Calculated properties

The band of the symmetric C-H stretch of CH3 bonded to Si (2 modes per cell) at the reacting site after the step O-H* + SiMe3(OMe) → O-SiMe2(OMe)* + CH4 on amorphous SiO2 with a surface OH density of 4.1 nm⁻² (computational cell 1.5 nm² in area) was studied in r2SCAN+rVV10 (remark: not checked against measurements; one small patch, and a learned potential made the glass; the product may have lower forms), where its IIR per cell (E ⊥ surface) equals 0.9 km/mol.

Within LDA, monoclinic HfO2, space group P21/c, with Si on 6.25% and Sn on 6.25% of cation sites (stress-free, Hf28Si2Sn2O64 SQS supercell, one configuration) (remark: not checked against measurements; the polar phase is strongly distorted) is found to have an energy relative to the polar o-phase (Pca2_1) of -40.0 meV per formula unit.

Within r2SCAN, MgZnO2 (Pmc21) with 6.25% of the Zn sites occupied by W (1.3×10²¹ cm⁻³) (ordered alloy, periodic array of neutral dopants, at the undoped r2SCAN lattice, site symmetry 1, no spin-orbit coupling) (remark: not checked against measurements; another form is close in energy, and other methods may prefer it) is found to have a mean energy of the lowest W d resonance in the majority spin channel of the conduction band relative to the VBM of 3.61 eV, an E_min(W d, majority spin, CB) − E_VBM of 3.54 eV, a top of the lowest W d level in the majority-spin channel of the conduction band above the valence band maximum of 3.75 eV, an occupancy of the lowest majority-spin W d level in the conduction band of 0.0 % and a W contribution to the lowest W d level in the conduction band, majority-spin channel of 65 %.

Bi on Al's site in Al4Sb3As [P-43m] (an ordered alloy) was studied in r2SCAN+rVV10, where its number of unpaired electrons per defect of charge +2 equals 0.0, its number of unpaired electrons per defect of charge +1 equals 1, its number of unpaired electrons per defect of charge 0 equals 0.0 and its μ_Bi in the PAW sphere at defect charge state q = +1 equals -0.01 μ_B.

A substitutional sulfur impurity at the carbon site neighboring a silicon vacancy (SC–VSi) in 4H-SiC (4H polytype, charge 0, spin 1, on the hexagonal site of C and the hexagonal site of Si, about Cs symmetry, nucleus: C with 4 Si at 1.88 to 1.90 Å, 2.95 Å from the atom with the most spin, mean of 2 alike) was studied in HSE06, where its ¹³C isotropic hyperfine parameter a_iso equals 7.21 MHz, its anisotropic ¹³C HFC A_aniso (A∥ = A_iso + 2A_aniso) equals 2.39 MHz, its net spin within the atom's Voronoi cell equals 0.041 electrons, its s-projected spin magnetization within the atom's PAW sphere equals 0.003 electrons and its p-projected spin magnetization within the atom's PAW sphere equals 0.025 electrons.

Within DD-RSH-CAM, a substitutional bromine impurity at the oxygen site (BrO) in rhombohedral BaTiO3 [R3m, no. 160] (remark: this method missed its lab check on levels) is found to have a ZPL (h⁺ capture at q = 0) of 4.29 eV, a relaxation energy E_rel (hole capture, initial charge 0) of 1.33 eV, a ⟨ħω⟩ (h⁺ capture, initial q = 0) of 75 meV, a lower bound on the electron–phonon coupling strength (Huang–Rhys S) for hole capture at defect charge 0 of 17.7, a classical activation energy for non-radiative capture of a hole by the defect with charge 0 of 1.64 eV and a free-to-bound emission peak (radiative hole capture, initial q = 0) of 2.96 eV.

I_i migration in Ni [Fm-3m, no. 225] (ferromagnetic, stable configuration: I occupies a Ni site, ejecting the Ni atom from it) was studied in PBEsol + harmonic transition-state theory on rescaled RPBE geometries and vibrations (remark: not checked against measurements; the lowest interstitial has a host atom off its site, which may take a high barrier to reach; in the undisturbed crystal it would dissolve less, bind to vacancies more strongly and perhaps move faster; the small cell strains the interstitial, raising its energy; the small cell strains the saddle, raising its energy; most of the impurity would be trapped at vacancies, so a measured diffusivity would be lower), where its log10 of the diffusion coefficient in m²/s at 100 °C equals -20.0, its log10 of the diffusion coefficient in m²/s at 400 °C equals -14.6, its log10 of the diffusion coefficient in m²/s at 800 °C equals -12.1, its Arrhenius activation energy Ea of diffusion at 400 °C equals 0.89 eV and its log10 of the diffusion pre-exponential factor D0 (m²/s) at 400 °C equals -7.9.

An O atom (neighbours In at 2.17 Å (which has 5 O), In at 2.20 Å (5 O), In at 2.29 Å (5 O), In at 2.45 Å (5 O); 2.4 Å from the defect) at an O vacancy (charge +2; the missing O was bonded to 3 In; nearest metals In at 2.5 Å, In at 2.6 Å, In at 2.6 Å, In at 3.4 Å and In at 3.4 Å) in indium zinc oxide (amorphous, 5 In per 1 Zn) (smeared by 1 eV, energy axis anchored to the peak position measured for ZnO) was studied in LAK with a full core hole on r2SCAN geometries (remark: such values missed their lab check; a learned potential made the glass), where its X-ray absorption onset E_onset at the O K edge (0.25 Mb criterion) equals 531.39 eV, its intensity-weighted mean energy of the O K-edge absorption (528–548 eV) equals 537.72 eV, its position of the 1st of 3 absorption peaks at the O K edge equals 533.0 eV, its E_peak (O K-edge XAS, 2nd of 3 peaks) equals 536.8 eV and its O K-edge absorption peak energy (3rd of 3 peaks) equals 545.2 eV.